Simulation summary

[DFT (PBE)] Pb3Sn (P6_3/mmc), (0001) slab, film thickness 8.5 Å (remark: doubtful: it includes the strain energy of another functional's geometry): surface energy = 0.4 J/m²
[r2SCAN meta-GGA] 1T-NbS2, 2D sheet, 2L: vacuum work function = 5.5 eV
[DFT (PBE)] Ga3ScAl2N6 (P31m), (10-10) surface, 9.8 Å film: avg. NN distance r_NN = 1.891 Å, film thickness t from the outermost nuclear positions = 8.328 Å, shortest nearest-neighbor distance = 1.797 Å
[r2SCAN meta-GGA] GeSb2Te4, 2D sheet: computed widest gap in the density of states around E_F = 0.527 eV, computed highest occupied to lowest unoccupied eigenvalue gap = 0.527 eV
[MACE-MPA-0 (machine-learned potential)] WGeSi (Cm): formation energy = -0.1 eV/atom
[PBE+D3(BJ)] Ga3Al2P2As3 (R3m), (11-20) surface, 8.0 Å film (remark: doubtful: it includes the strain energy of another functional's geometry): surface energy = 0.9 J/m²
[PET-OMat-S (machine-learned potential)] Fe5CoRhPd3 (P4mm): K_0 = 152 GPa
[DFT (PBEsol)] In2Te5 (I4/m): second-order elastic constant C33 = 53.82 GPa, second-order elastic constant C44 = 12.08 GPa, maximum zone-centre phonon frequency ω_max of the modelled cell = 186.9 cm-1, ν (Hill average) = 0.193, polycrystalline longitudinal sound velocity = 2.539 km s⁻¹, polycrystalline transverse sound velocity = 1.567 km s⁻¹